First-principles data

Fe5Ni2PdPt2 (110) (Pmmm, #47), 8.5 Å film / DFT (PBEsol) / electronic DOS in a window of about ±0.2 eV centered on the Fermi energy 0.912 states/eV per atom / largest local magnetic moment (spin contribution) 3.105 μ_B
TiNiSi-type LaPdSn (001), 7.9 Å film / DFT (PBEsol) / electronic DOS in a window of about ±0.2 eV centered on the Fermi energy 0.725 states/eV per atom
AsSn3Te2 (C2/m, #12) / r2SCAN meta-GGA / electronic DOS in a window of about ±0.2 eV centered on the Fermi energy 0.452 states/eV per atom
SZr (100) (P4/nmm, #129), 16.1 Å film / DFT (PBEsol) / electronic DOS in a window of about ±0.2 eV centered on the Fermi energy 0.566 states/eV per atom
Ni3Y2 (Cmce, #64) / DFT-LDA / electronic DOS in a window of about ±0.2 eV centered on the Fermi energy 0.732 states/eV per atom
CrB-type BNi / r2SCAN meta-GGA / electronic DOS in a window of about ±0.2 eV centered on the Fermi energy 0.269 states/eV per atom / ⟨vF⟩ 5.086 10⁵ m/s
AgNiZr4 (101) (P4/mcc, #124), 6.2 Å film / WC / electronic DOS in a window of about ±0.2 eV centered on the Fermi energy 1.261 states/eV per atom
CoPdSn2 (10-10) (P-3m1, #164), 13.6 Å film / DFT (PBEsol) / electronic DOS in a window of about ±0.2 eV centered on the Fermi energy 0.570 states/eV per atom